MoTe (molybdenum telluride) (No. 176), (10-10) face | r2SCAN+rVV10 | work function 5.12 eV